First-principles data

Q: What does PBEsol give for Ga₃AlPAs₃ [R3m, #160] (+1% biaxial strain in the (0001) plane)?
A: The electron effective mass m* is 0.06 mₑ.